| Crystal | Case | Functional | Remark | +2/0 trap level above the ZnO valence band edge [eV] |
|---|---|---|---|---|
| near-interfacial O vacancy in the am-Al2O3/ZnO(11-20) heterostructure | 4.2 Å into the amorphous Al2O3 from interface 1, at a site bonded to 3 Al | r²SCAN | one site in one model; one charge is only metastable; a lower structure may be missing; the same calculation in HSE06 missed its lab check | 3.42 |